Computed values

Formula & Space group & Case & Functional & Remark & Result \\
\hline
Ru2Ir9Co & P4/mmm & -1.2% biaxial strain in the (001) plane & PBEsol+DMFT & - & calculated Eg 0.00 eV \\
RbKGeF6 & P312 & - & r2SCAN meta-GGA & - & volume per atom 18.9 Å^3/atom \\
Li2UO3 & C2/m & - & DFT (PBEsol) & without LO-TO splitting & highest-frequency Γ mode without LO–TO splitting 550 cm^-1 \\
CoPS & Pca21 & - & HSE06 hybrid DFT & - & calculated min. direct gap 2.536 eV; median of the optical transition energies 5.009 eV \\
URh2Si2 & I4/mmm & +3.6% biaxial strain in the (110) plane, other dimensions held & optB86b-vdW & - & net magnetization 0.00 μ_B/atom \\
Cd8S5SeTe2 & P2/m & - & MACE-MPA-0 (machine-learned potential) & - & B0 57 GPa \\
C4H9Cl2F3O3PSSb & P21/c & - & r²SCAN+D3(BJ) & - & hole eff. mass (directional harmonic avg.) 3.265 m_e \\
BaSr3O8 & Pmm2 & under +3.38% shear between [001] and [100] & TPSS & - & median of the optical transition energies 9.319 eV; E_strained − E_unstrained 2.442 meV atom⁻¹; shear stress 1.239 GPa \\
Zr4N4BrClI2 & Aem2 & - & SOGGA & doubtful: it includes the strain energy of another functional's geometry & total energy with respect to the Fmm2-ordered phase -8.653 meV atom⁻¹ \\
SrAcFeO4 & I4mm & spins up-up-down & N12 & doubtful & total energy with respect to the ferromagnetically initialised state 191.1 meV per Fe atom \\
In4AlP4Sb & Imm2 & on the lattice of In4AlAs4Sb & SevenNet-l3i5 (machine-learned potential) & - & Voigt–Reuss–Hill shear modulus 27.39 GPa; Hill-averaged Young's modulus 65.35 GPa; Voigt-Reuss-Hill Poisson ratio ν_VRH 0.193; speed of sound (longitudinal, polycrystalline) 4.189 km s⁻¹; polycrystalline transverse sound velocity 2.583 km s⁻¹; θD from the mean sound velocity 274.2 K \\
PdPtNi4B2 & Amm2 & (001) biaxial strain, ε = +1.6% & OFR2 & - & density of states N(E) averaged over approximately EF ± 0.2 eV 0.682 states/eV per atom \\